Q: What does PET-MAD-S 1.6 (machine-learned potential) give for a (1 0 1) slab of Sc₃PdGa₂ (P4/mmm, tetragonal) (9.4 Å film)?
A: The surface energy is 1.4 J/m².

Task: estimate the PET-OMat-S (machine-learned potential) result for a (1 0 0) slab of Ba₂HfS₂Se₂ (I4/mmm, tetragonal) (4.9 Å film).
Answer: surface energy 0.4 J/m²

Q: What does PBEsol give for the (010) surface of MnFe7 (Cmmm) (5.9 Å film) (remark: doubtful)?
A: The surface energy is 3.0 J/m².

Task: estimate the PET-MAD-S 1.6 (machine-learned potential) result for a (1 0 0) slab of Cs₂TlSb (Imm2, orthorhombic) (9.2 Å film).
Answer: surface energy 0.3 J/m²

Q: What does HSE06 give for a (1 0 0) slab of FeCoSn₄ (I422, tetragonal) (9.5 Å film) (remark: doubtful: it includes the strain energy of another functional's geometry)?
A: The surface energy is 0.8 J/m².

Q: What does PBEsol give for the (001) surface of Pt8PdAl2 (C2/m) (17.8 Å film)?
A: The surface energy is 2.1 J/m².

Q: What does r2SCAN give for a (0 1 0) slab of TaNiGe (Pnma, orthorhombic) (5.6 Å film)?
A: The surface energy is 2.5 J/m².

Task: estimate the HSE06 result for a (101̄1) slab of hexagonal vanadium diboride (7.8 Å film) (remark: doubtful: it includes the strain energy of another functional's geometry).
Answer: surface energy 2.2 J/m²